First-principles data

Within r2SCAN+rVV10, NaTaO3 in its defect-pyrochlore form (stress-free, space group Fd-3m) (remark: not checked against measurements; the defect-pyrochlore cell's phonons weren't tested) is found to have a mean bond length of Na of 2.617 Å, an effective coordination number of Na of 6, a mean bond length of Ta of 1.974 Å and an effective coordination number of Ta of 6.